- CoRhAsBi (#156): DFT-PBE lattice constant a 3.828 Å, lattice constant c 5.591 Å, density 10.43 g/cm³, mean distance to the nearest neighbour 2.534 Å
- tetragonal PbTiO3 (P4mm), -1% biaxial strain in the (001) plane: DFT-PBEsol lattice constant a 3.837 Å, lattice constant c 4.338 Å, density 7.882 g/cm³, mean distance to the nearest neighbour 1.988 Å, shortest distance from Pb to its first shell of neighbours 2.491 Å, longest distance from Pb to its first shell of neighbours 2.774 Å [experiment: unstrained PbTiO3 (P4mm): density = 7.9 g/cm³ (single crystal); unstrained PbTiO3 (tetragonal, P4mm): a = 3.897, c = 4.144 Å]
- Ti2Hf2CN3 (#8), under biaxial strain of +1.6% in the (001) plane: DFT-r2SCAN lattice constant a 10.48 Å, lattice constant b 3.179 Å, lattice constant c 5.381 Å, density 9.543 g/cm³, mean distance to the nearest neighbour 2.185 Å, shortest distance from N to its first shell of neighbours 2.180 Å
- ScY2AsN4 (#25), at a pressure of 4 GPa: DFT-PBE lattice constant a 3.897 Å, lattice constant b 4.723 Å, lattice constant c 6.588 Å, density 4.844 g/cm³, mean distance to the nearest neighbour 2.186 Å, shortest distance from N to its first shell of neighbours 2.146 Å
- AlSc3N4 (#11), under biaxial strain of -1.2% in the (001) plane: DFT-r2SCAN lattice constant a 5.337 Å, lattice constant b 3.076 Å, lattice constant c 10.36 Å, density 4.315 g/cm³, mean distance to the nearest neighbour 2.156 Å, shortest distance from Al to its first shell of neighbours 2.084 Å
- HfZrS4, sheet: DFT-PBEsol lattice constant a 3.614 Å, lattice constant b 6.260 Å, mean distance to the nearest neighbour 2.532 Å, height between the outermost atoms 2.896 Å
- ZrReS4 (P-6m2): PBE+D3(BJ) lattice constant a 3.379 Å, lattice constant c 11.76 Å, density 5.795 g/cm³, mean distance to the nearest neighbour 2.476 Å, shortest distance from Zr to its first shell of neighbours 2.535 Å, longest distance from Zr to its first shell of neighbours 2.535 Å
- BaAg2ZrTe4 (Cmm2), at 2 GPa: DFT-PBE lattice constant a 8.683 Å, lattice constant b 10.39 Å, lattice constant c 5.807 Å, density 6.054 g/cm³, mean distance to the nearest neighbour 2.832 Å, shortest distance from Te to its first shell of neighbours 2.715 Å
- MoReO6 (#123), under biaxial strain of +2% in the (001) plane: DFT (LDA) lattice constant a 5.399 Å, lattice constant c 3.728 Å, density 5.778 g/cm³, mean distance to the nearest neighbour 1.873 Å, strain normal to the (001) plane -0.293 %
- VNa3Ge2O7 (#194): PBE+U lattice constant a 5.641 Å, lattice constant c 14.20 Å
- SnFe6Ge2Si3 (#156): DFT-PBEsol lattice constant a 4.985 Å, lattice constant c 7.554 Å, density 6.979 g/cm³, mean distance to the nearest neighbour 2.380 Å, shortest distance from Fe to its first shell of neighbours 2.344 Å, longest distance from Fe to its first shell of neighbours 2.511 Å
- Sn2Si4C3Ge3 (P3m1), +3.6% biaxial strain in the (0001) plane: rev-vdW-DF2 lattice constant a 3.509 Å, lattice constant c 20.91 Å, density 4.497 g/cm³, mean distance to the nearest neighbour 2.191 Å, longest distance from Ge to its first shell of neighbours 2.461 Å, strain normal to the (0001) plane -1.050 %